Simulation summary

Task: estimate the MS-B86bl result for the Mg-Y-Cu compound MgY$_2$Cu$_2$ (space group P4/mbm).
Answer: density of states within about 0.4 eV of the Fermi energy 0.882 states/eV per atom

Q: What does OFR2 give for a neutral La vacancy in LaAg6Al2 (space group P4/mmm) (36-atom cell)?
A: The density of states within about 0.4 eV of the Fermi energy is 0.422 states/eV per atom.

Q: What does r2SCAN+SOC give for Ge substituting for As in Ta5As2P3 (space group P-6m2) (1 in 6)?
A: The density of states within about 0.4 eV of the Fermi energy is 0.265 states/eV per atom.

Q: What does hybrid DFT (HSE06) give for MgYSc4 (space group P4/mmm)?
A: The density of states within about 0.4 eV of the Fermi energy is 1.167 states/eV per atom.

Q: What does optB88-vdW give for Ge$_3$Sb$_2$SeTe$_5$ (space group Cm) (remark: doubtful)?
A: The density of states within about 0.4 eV of the Fermi energy is 0.284 states/eV per atom.

Task: estimate the r2SCAN+rVV10+SOC result for N-site P (P$_{N}$) (4-fold site) in TaBa$_5$N$_4$F$_2$ (space group Cm) (1/12 substitution).
Answer: density of states within about 0.4 eV of the Fermi energy 0.239 states/eV per atom

Task: estimate the optPBE-vdW result for the barium calcium iridium oxide BaCaIr$_2$O$_8$ (space group C2).
Answer: density of states within about 0.4 eV of the Fermi energy 0.599 states/eV per atom, spin polarization near E$_F$ 42.73 % and highest spin magnetic moment among all atomic sites 0.496 μ_B

Q: What does DFT (r2SCAN) give for a neutral Co vacancy (V$_{Co}$) in indium cobalt titanium sulfide InCoTiS$_3$ (space group P2$_1$/m) (36 atoms/cell)?
A: The density of states within about 0.4 eV of the Fermi energy is 0.276 states/eV per atom, the spin polarization near E$_F$ is -26.87 %, the net spin magnetisation per cell is 8.997 μ_B and the highest spin magnetic moment among all atomic sites is 1.890 μ_B.

Task: estimate the optB86b-vdW result for Ta substituting for Ca in Ca2RhAl3 (space group R-3m) (1 in 8).
Answer: density of states within about 0.4 eV of the Fermi energy 0.574 states/eV per atom

Q: What does BLYP give for the neutral Ti self-interstitial (Ti$_{i}$) in magnesium titanium hydride Mg$_7$TiH$_{16}$ (space group Fm$\bar{3}$m) (24 atoms/cell)?
A: The density of states within about 0.4 eV of the Fermi energy is 0.144 states/eV per atom, the net spin magnetisation per cell is 0.515 μ_B and the highest spin magnetic moment among all atomic sites is 0.353 μ_B.

Q: What does PBEsol+SOC give for Li2CdCoN2 (space group Cm)?
A: The density of states within about 0.4 eV of the Fermi energy is 0.509 states/eV per atom.

Task: estimate the DFT (r2SCAN) result for Ni-site Cu (Cu$_{Ni}$) in Hf-Ni compound Hf$_2$Ni (space group I4/mcm) (doped with 25% copper) (remark: doubtful: the average over energy may be far from the value at the Fermi level itself, and can even change the other way).
Answer: density of states within about 0.4 eV of the Fermi energy 1.021 states/eV per atom